Simulation summary

Task: estimate the PBE+D3(BJ) result for Rb₂Ge₂Br₃I₃ (Cm) (on the lattice of Cs2Ge2Br3I3).
Answer: hole eff. mass (directional harmonic avg.) 0.060 mₑ

Task: estimate the GFN1-xTB (tight binding) result for NbW₂MoSe₈ (P3m1) (remark: without LO-TO splitting).
Answer: maximum zone-center phonon frequency (no LO-TO splitting) 306 1/cm

Q: What does DFT (PBEsol) give for Ru4GeSi (P-6m2) (at 4 GPa) (remark: doubtful)?
A: The maximum atom-resolved spin moment is 0.254 μ_B.

Q: What does DFT (PBEsol) give for Pb₃ZrTi₂O₉ (Pm) (remark: doubtful)?
A: The hole eff. mass (directional harmonic avg.) is 0.514 mₑ.